formula  system  functional  remark  log10 of the equilibrium fractional coverage by the intact molecule, ignoring reactions (250 °C)
clean (100) surface of TiN  hydridodimethylaluminium adsorbed on a full inhibitor layer of aniline (bound by aniline → C6H6N* + ½ H2; 4.5 per nm²), less one molecule per cell,, supercell area 1.78 nm², p_gas = 10 Pa  transition-state theory on r²SCAN+rVV10  not checked against measurements; with estimated vibrations  0.0